First-principles data

Sc2ZrSiO4(AsO4)2 [No. 74] was studied in DFT-r2SCAN, where its D_calc equals 4.48 g cm⁻³ and its cohesion energy equals 5.99 eV atom⁻¹.

VNF [P4/mmm] was studied in DFT-r2SCAN, where its D_calc equals 4.65 g cm⁻³, its decomposition energy ΔEd (compound minus competing phases) equals 144 meV atom⁻¹, its cohesion energy equals 5.37 eV atom⁻¹ and its DOS(EF) equals 0.37 per eV per atom.

Sr3Bi2Cu2O8 [No. 37] was studied in DFT-PBEsol, where its D_calc equals 6.75 g cm⁻³, its decomposition energy ΔEd (compound minus competing phases) equals 23 meV atom⁻¹ and its DOS(EF) equals 0.13 per eV per atom.

Within DFT-HSE06, Mo3O8(NO3)2 [No. 44] is found to have a computed minimum direct energy gap of 3.54 eV and a computed energy gap including spin-orbit interaction of 3.13 eV.